First-principles data

When the Si(OH)2-Si + OH⁻ reaction in water (Si–Si cleavage, (100)-like edge of the H-capped Si10 cage) (with 3 extra explicit water molecules and 1 M etchant, via an associative route) is calculated with ωB97M-V/C-PCM//B3LYP-D4 (remark: this method missed its lab check; in ωB97M-V/SMD it lies below a neighboring minimum, so is no barrier from that side), the free energy of the second transition state (Si–Si bond breaking) with respect to the isolated reactants at 25 °C is -6.5 kJ/mol.

We ran r2SCAN-D4/SMD//B3LYP-D4 on the aqueous cleavage of the Al-O bond of [Al(OH)3-OSi(OH)3]⁻ (a cluster model of a silicate of Al) by HF with H3O⁺ (3 more waters included explicitly, 1 mol dm⁻³ etchant with its components already associated, metal first takes up the new ligand) (remark: this method missed its lab check; in ωB97M-V/SMD it lies below a neighboring minimum, so is no barrier from that side; includes the metal's uptake of water; the metal may hold too few waters; forms with a further bridge, which can be much lower, were left out) and found that its TS2 free energy referenced to the free reactants (H-transfer step, T = 25 °C) is -59.4 kJ/mol.

We ran LC-ωPBE-D3(BJ)/SMD//B3LYP-D4 on the aqueous cleavage of the Si-O bond of Si(OH)-O at a corner of the prism Si6O9, on the edge between its two triangles, whose other corners bear H (a cluster model of SiO2) by water (3 further explicit waters, in pure water, associative path) (remark: this method missed its lab check; in ωB97M-V/SMD it lies below a neighboring minimum, so is no barrier from that side) and found that its TS2 free energy vs. free reactants (2 H transfers, 25 °C) is 71.4 kJ/mol.

When the reaction of H3PO4(aq) with the silicon nitride model cage Si4(NH)6 that breaks the Si–N bond of SiF-NH at one corner (remaining corners terminated with H) (with 3 extra explicit water molecules and 1 M etchant, via an associative route) is calculated with ωB97M-V/SMD//B3LYP-D4 (remark: this method missed its lab check; in ωB97M-V/SMD it lies below a neighboring minimum, so is no barrier from that side), the ΔG‡(TS2) with respect to the separated reactants for Si–N bond scission at 25 °C is -25.8 kJ/mol.

When the wet chemical oxidation of the Ge-Si bond in SiGe (cluster model Ge(SiH3)(OH)2-SiH3) by HO2⁻ in water (1 further explicit water, etchant at 1 mol/L, multistep oxidation) is calculated with DLPNO-CCSD(T)/CBS//B3LYP-D4 plus ωB97M-V/SMD solvation (remark: this method missed its lab check; no saddle was found, so a constrained structure stands in for it; with so few waters the separated reactants lie too high, so the etchant seems too reactive), the ΔG‡(TS2) with respect to the separated reactants for Ge–Si bond scission at 25 °C is -9.9 kJ/mol.

When In-O bond breaking by H2O2(aq), without O-O scission, in In2O3 modeled as an In(OH)F(H2O)-OIn(OH)2(H2O) cluster (plus 3 explicit H2O, etchant conc. 1 M, route beginning with attachment of the incoming group to the metal) is calculated with ωB97M-V/C-PCM//B3LYP-D4 (remark: this method missed its lab check; in ωB97M-V/SMD it lies below a neighboring minimum, so is no barrier from that side; includes the metal's uptake of water; the metal may hold too few waters; forms with a further bridge, which can be much lower, were left out), the TS2 free energy referenced to the free reactants (H-transfer step, T = 25 °C) is -64.5 kJ/mol.

When the aqueous cleavage of the In-O bond of In(OH)F(H2O)-OIn(OH)2(H2O) (a cluster model of In2O3) by HF2⁻ (3 further explicit waters, etchant at 1 mol/L, a path on which the metal first binds the new group) is calculated with ωB97M-V/SMD//B3LYP-D4 (remark: this method missed its lab check; in ωB97M-V/SMD it lies below a neighboring minimum, so is no barrier from that side; includes the metal's uptake of water; the metal may hold too few waters; forms with a further bridge, which can be much lower, were left out), the ΔG‡(TS2) with respect to the separated reactants for In–O bond scission at 25 °C is -46.3 kJ/mol.

When Si–N bond cleavage in Si(NH2)3-N(CH3)2 (a cluster model of SiCN) by OH⁻ in aqueous solution (with 3 extra explicit water molecules and 1 M etchant, via an associative route) is calculated with ωB97M-V/SMD//B3LYP-D4 (remark: this method missed its lab check; in ωB97M-V/SMD it lies below a neighboring minimum, so is no barrier from that side), the TS2 free energy referenced to the free reactants (H-transfer step, T = 25 °C) is 40.0 kJ/mol.

When the reaction of Si(OH)2F-OH with H3PO4 in water that breaks the Si-O bond (with 3 extra explicit water molecules and 1 M etchant, via an associative route) is calculated with LC-ωPBE-D3(BJ)/SMD//B3LYP-D4 (remark: this method missed its lab check; in ωB97M-V/SMD it lies below a neighboring minimum, so is no barrier from that side), the TS2 free energy referenced to the free reactants (H-transfer step, T = 25 °C) is 26.8 kJ/mol.

We ran LC-ωPBE-D3(BJ)/SMD//B3LYP-D4 on the aqueous cleavage of the Si-O bond of SiF3-OB(OH)3⁻ (a cluster model of borosilicate glass) by water (3 further explicit waters, in pure water, associative path) (remark: this method missed its lab check; in ωB97M-V/SMD it lies below a neighboring minimum, so is no barrier from that side) and found that its TS2 free energy referenced to the free reactants (H-transfer step, T = 25 °C) is 14.5 kJ/mol.

When the aqueous cleavage of the Si-F bond of Si(OSiH3)3-F (a cluster model of fluorinated SiO2) by water (helped by NH4⁺) (with 3 extra explicit water molecules and 1 M etchant, via an associative route) is calculated with r2SCAN-D4/SMD//B3LYP-D4 (remark: this method missed its lab check; in ωB97M-V/SMD it lies below a neighboring minimum, so is no barrier from that side), the TS2 free energy referenced to the free reactants (H-transfer step, T = 25 °C) is 48.4 kJ/mol.

When the aqueous cleavage of the B-O bond of B(OH)2-OPO(OH)2 (a cluster model of borophosphosilicate glass) by OH⁻ (3 further explicit waters, etchant at 1 mol/L, associative path) is calculated with r2SCAN-D4/SMD//B3LYP-D4 (remark: this method missed its lab check; in ωB97M-V/SMD it lies below a neighboring minimum, so is no barrier from that side), the TS2 free energy referenced to the free reactants (H-transfer step, T = 25 °C) is -81.8 kJ/mol.

When the aqueous oxidation of the Si-H bond of SiH2(GeH3)-H (a cluster model of SiGe) by HO2⁻ (3 further explicit waters, etchant at 1 mol/L, multistep oxidation) is calculated with ωB97M-V/SMD//B3LYP-D4 (remark: this method missed its lab check; probably too high, as this functional overestimates saddles with a long O-O bond), the G_rel of TS2 (H–O formation + Si–H scission + O–O scission + H transfer, 25 °C, zero at isolated reactants) is 85.1 kJ/mol.

We ran PBE0-D3(BJ)/SMD//B3LYP-D4 on the aqueous cleavage of the Si-Si bond of SiHF-Si on an edge of a ten-atom cage cut from silicon and capped with H, as on a (100) face (a cluster model of silicon) by F⁻ (3 further explicit waters, etchant at 1 mol/L, associative path) (remark: this method missed its lab check; no saddle was found, so a constrained structure stands in for it) and found that its free energy of the second transition state (Si–Si bond breaking) with respect to the isolated reactants at 25 °C is 57.2 kJ/mol.

When aqueous-phase Ge–H scission of GeH3-H by the OH⁻ ion (with 3 extra explicit water molecules and 1 M etchant, via an associative route) is calculated with ωB97M-V/SMD//B3LYP-D4 (remark: this method missed its lab check; no saddle was found, so a constrained structure stands in for it), the ΔG‡(TS2) with respect to the separated reactants for Ge–H bond scission at 25 °C is 117.3 kJ/mol.

When the aqueous cleavage of the Si-O bond of SiF2-O in the ring SiF2O(SiH2O)4 (a cluster model of SiO2) by HF with H3O⁺ (associative mechanism, 3 additional explicit waters, preformed etchant complex at 1 mol/L) is calculated with LC-ωPBE-D3(BJ)/SMD//B3LYP-D4 (remark: this method missed its lab check; in ωB97M-V/SMD it lies below a neighboring minimum, so is no barrier from that side), the TS2 free energy referenced to the free reactants (H-transfer step, T = 25 °C) is 41.6 kJ/mol and the free energy of the third transition state (Si-O bond breaking) with respect to the isolated reactants at 25 °C is 50.7 kJ/mol.

When the reaction of HF(aq) with the silicon nitride model cage Si4(NH)6 that breaks the Si–N bond of SiH-NH at one corner (remaining corners terminated with H) (with 3 extra explicit water molecules and 1 M etchant, via an associative route) is calculated with LC-ωPBE-D3(BJ)/SMD//B3LYP-D4 (remark: this method missed its lab check; in ωB97M-V/SMD it lies below a neighboring minimum, so is no barrier from that side), the ΔG‡(TS2) with respect to the separated reactants for Si–N bond scission at 25 °C is -54.3 kJ/mol.

We ran ωB97M-V/SMD//B3LYP-D4 on the aqueous cleavage of the Si-O bond of Si(SiH3)3-OH (a cluster model of silicon) by HF2⁻ (3 further explicit waters, etchant at 1 mol/L, associative path) (remark: this method missed its lab check; in ωB97M-V/SMD it lies below a neighboring minimum, so is no barrier from that side) and found that its ΔG‡ of the second TS (Si–O scission with H transfer, 25 °C) measured from the separated reactants is 33.0 kJ/mol.

When the aqueous-phase reaction of OH⁻ with Si(OH)3-SiH3 (Si cluster model) that breaks the Si-Si bond (no further explicit waters, etchant at 1 mol/L, associative path) is calculated with DLPNO-CCSD(T)/CBS//B3LYP-D4 plus ωB97M-V/SMD solvation (remark: this method missed its lab check; in ωB97M-V/SMD it lies below a neighboring minimum, so is no barrier from that side; with so few waters the separated reactants lie too high, so the etchant seems too reactive), the free energy of the second transition state (Si–Si bond breaking) with respect to the isolated reactants at 25 °C is -35.2 kJ/mol.

When hydrolysis of the Si–Sn bond in the SiGeSn cluster model SiF3-SnH3 by H2O in aqueous solution (in neat water with 3 additional explicit waters, associative route) is calculated with r2SCAN-D4/SMD//B3LYP-D4 (remark: this method missed its lab check; in ωB97M-V/SMD it lies below a neighboring minimum, so is no barrier from that side), the TS2 free energy referenced to the free reactants (H-transfer step, T = 25 °C) is 2.7 kJ/mol.

When the aqueous Si(OSiH3)(OH)2-OSiH3 + HF reaction (Si–O cleavage, SiO2 cluster model) (with 2 extra explicit water molecules and 1 M etchant, via an associative route) is calculated with LC-ωPBE-D3(BJ)/SMD//B3LYP-D4 (remark: this method missed its lab check; in ωB97M-V/SMD it lies below a neighboring minimum, so is no barrier from that side), the TS2 free energy referenced to the free reactants (H-transfer step, T = 25 °C) is 50.3 kJ/mol.

When the aqueous cleavage of the Ga-P bond of Ga(OH)2(H2O)-PH2 (a cluster model of GaP) by acid hydrolysis with H3O⁺ (4 further explicit waters, etchant at 1 mol/L, hydrolysis) is calculated with LC-ωPBE-D3(BJ)/SMD//B3LYP-D4 (remark: this method missed its lab check; in ωB97M-V/SMD it lies below a neighboring minimum, so is no barrier from that side; includes the metal's uptake of water; the metal may hold too few waters), the ΔG‡(TS2) with respect to the separated reactants for Ga–P bond scission at 25 °C is -8.4 kJ/mol.

We ran r2SCAN-D4/SMD//B3LYP-D4 on the aqueous cleavage of the Si-O bond of SiF2-O in the ring SiF2O(SiH2O)4 (a cluster model of SiO2) by H3PO4 (with 3 extra explicit water molecules and 1 M etchant, via an associative route) (remark: this method missed its lab check; in ωB97M-V/SMD it lies below a neighboring minimum, so is no barrier from that side) and found that its TS2 free energy referenced to the free reactants (H-transfer step, T = 25 °C) is 32.1 kJ/mol.

We ran ωB97M-V/C-PCM//B3LYP-D4 on the aqueous cleavage of the Si-N bond of Si(NH2)3-NHSi(CH3)3 (a cluster model of SiCN) by H3PO4 (3 further explicit waters, etchant at 1 mol/L, associative path) (remark: this method missed its lab check; in ωB97M-V/SMD it lies below a neighboring minimum, so is no barrier from that side) and found that its TS2 free energy vs. free reactants (2 H transfers, 25 °C) is -1.6 kJ/mol and its relative Gibbs energy of the third transition state (hydrogen transfer, 25 °C, separated reactants = 0) is -31.0 kJ/mol.

When the breaking of the Si-O bond in a cluster model of SiO2, Si(OSiH3)3-OH, by HF with H3O⁺ participation in the aqueous phase (associative mechanism, 3 additional explicit waters, preformed etchant complex at 1 mol/L) is calculated with PBE0-D3(BJ)/SMD//B3LYP-D4 (remark: this method missed its lab check; in ωB97M-V/SMD it lies below a neighboring minimum, so is no barrier from that side), the TS2 free energy referenced to the free reactants (H-transfer step, T = 25 °C) is 47.8 kJ/mol.

When the aqueous-phase peracetic acid oxidation of the Ge-Si bond in a Ge(GeH3)(SiH3)(OH)-SiH3 cluster representing SiGe (stepwise oxidative pathway, 1 M etchant, 3 added explicit waters) is calculated with LC-ωPBE-D3(BJ)/SMD//B3LYP-D4 (remark: this method missed its lab check; in ωB97M-V/SMD it lies below a neighboring minimum, so is no barrier from that side), the TS2 free energy referenced to the free reactants (H-transfer step, T = 25 °C) is 71.8 kJ/mol.

We ran r2SCAN-D4/SMD//B3LYP-D4 on the aqueous cleavage of the Si-Ge bond of SiH2(GeH3)-GeH3 (a cluster model of SiGe) by HF2⁻ with NH4⁺ (3 further explicit waters, etchant at 1 mol/L, its parts already together, associative path) (remark: this method missed its lab check; no saddle was found, so a constrained structure stands in for it; in ωB97M-V/SMD it lies below a neighboring minimum, so is no barrier from that side) and found that its ΔG‡(TS2) with respect to the separated reactants for Si–Ge bond scission at 25 °C is 84.3 kJ/mol.

When B–N bond cleavage in B(OH)2-NHSiH3 (a cluster model of SiBN) by F⁻ in aqueous solution (with 3 extra explicit water molecules and 1 M etchant, via an associative route) is calculated with PBE0-D3(BJ)/SMD//B3LYP-D4 (remark: this method missed its lab check; in ωB97M-V/SMD it lies below a neighboring minimum, so is no barrier from that side), the TS2 free energy referenced to the free reactants (H-transfer step, T = 25 °C) is 59.9 kJ/mol.

When Ge-Ge scission by H2O(l) (Ge model cluster: GeH2(OH)-GeH3) (3 additional explicit water molecules, pure water, direct pathway without an adduct) is calculated with LC-ωPBE-D3(BJ)/SMD//B3LYP-D4 (remark: this method missed its lab check; in ωB97M-V/SMD it lies below a neighboring minimum, so is no barrier from that side), the TS2 free energy referenced to the free reactants (H-transfer step, T = 25 °C) is 136.2 kJ/mol.

When the oxidation of the Ge–Si bond in Ge(OSiH3)2(SiH3)-SiH3 (a cluster model of SiGe beneath its native oxide) by HO2⁻ in aqueous solution (stepwise oxidative pathway, 1 M etchant, 3 added explicit waters) is calculated with PBE0-D3(BJ)/SMD//B3LYP-D4 (remark: this method missed its lab check; no saddle was found, so a constrained structure stands in for it), the ΔG‡(TS2) with respect to the separated reactants for Ge–Si bond scission at 25 °C is 3.6 kJ/mol.

We ran r2SCAN-D4/SMD//B3LYP-D4 on the aqueous cleavage of the Ge-H bond of GeH(GeH3)2-H (a cluster model of germanium) by OH⁻ with N(CH3)4⁺ (1 M pre-complexed etchant, +3 explicit H2O, direct reaction, no adduct formed) (remark: this method missed its lab check; in ωB97M-V/SMD it lies below a neighboring minimum, so is no barrier from that side) and found that its TS2 free energy referenced to the free reactants (H-transfer step, T = 25 °C) is 98.5 kJ/mol.

When the aqueous-phase reaction of OH⁻ with SiF3-SiH3 (Si cluster model) that breaks the Si-Si bond (with 3 extra explicit water molecules and 1 M etchant, via an associative route) is calculated with PBE0-D3(BJ)/SMD//B3LYP-D4 (remark: this method missed its lab check; in ωB97M-V/SMD it lies below a neighboring minimum, so is no barrier from that side), the TS2 free energy vs. free reactants (2 H transfers, 25 °C) is 11.7 kJ/mol.